DFT results

At the RPBE level, the YPd₂Ga (101) surface [Pnma, #62] shows a RPBE E_ads(H₂S, molecular) of -0.53 eV.